{"formula": "Sn at the (10-12)[1-210] symmetric tilt grain boundary of hcp Ru", "case": "substituting on the most compressed Ru site, one solute atom per 0.69 nm²", "xc": "DFT-r2SCAN", "remark": "this method missed its lab check", "segregation energy ΔE_seg from a bulk Ru substitutional site (negative if bound) [eV]": -0.12}